First-principles data

Task: estimate the r²SCAN+rVV10 result for Sr3Lu4O9 in R3.
Answer: compression modulus 131 GPa

Task: estimate the r2SCAN meta-GGA result for the (10-10) surface of greenockite (cadmium(II) sulfide).
Answer: γ_surf 0.42 J/m^2

Task: estimate the r2SCAN meta-GGA result for the (001) surface of monoclinic C4 Ta2 V3 in C2/m, monoclinic.
Answer: work function 3.82 eV

Task: estimate the r²SCANh result for Ti7GeO16 in P1.
Answer: atomic volume 10.5 Å3/atom

Q: What does r2SCAN meta-GGA give for orthorhombic B4 Co2 Nb1 in Immm, orthorhombic?
A: The compression modulus is 304 GPa.

Task: estimate the DFT (PBEsol) result for Cu8Ge in I4/mmm.
Answer: compression modulus 161 GPa

Task: estimate the HSE06+D3 result for Zn2TiON2 in Cmc21.
Answer: calculated bandgap 3.47 eV

Task: estimate the r2SCAN meta-GGA result for the (111) surface of cubic Ga1 Nb6 Pd1 in Pm-3, cubic (remark: on (111), next to Nb).
Answer: activation barrier E_a for N2(ads) dissociation calculated with the r2SCAN functional 0.34 eV, N2 dissociated-state energy with the fragments next to each other (r2SCAN meta-GGA) -4.30 eV and r2SCAN transition-state energy for N2 dissociation -1.970 eV